{"formula": "ScHfB4", "sg": "#12", "xc": "DFT-r2SCAN", "lowest principal value of ρe-ph at room temperature from the r2SCAN functional [uOhm cm]": 7.92, "maximum-to-minimum directional resistivity ratio from the r²SCAN functional": 1.46, "phonon-limited resistivity at 77 K from the Ziman formula (r2SCAN) [uOhm cm]": 0.45, "r2SCAN relative temperature coefficient of the electron-phonon resistivity, d(ln ρ)/dT, at room temperature [% per K]": 0.537, "electron transport lifetime τtr at room temperature (Drude model, r2SCAN) [fs]": 22.7, "plasma energy ħω_p (r2SCAN) [eV]": 4.88}
{"formula": "Zn3Al", "sg": "#123", "xc": "DFT-r2SCAN", "lowest principal value of ρe-ph at room temperature from the r2SCAN functional [uOhm cm]": 4.24, "maximum-to-minimum directional resistivity ratio from the r²SCAN functional": 1.10, "phonon-limited resistivity at 77 K from the Ziman formula (r2SCAN) [uOhm cm]": 0.80, "r2SCAN relative temperature coefficient of the electron-phonon resistivity, d(ln ρ)/dT, at room temperature [% per K]": 0.355, "electron transport lifetime τtr at room temperature (Drude model, r2SCAN) [fs]": 8.5, "plasma energy ħω_p (r2SCAN) [eV]": 11.46}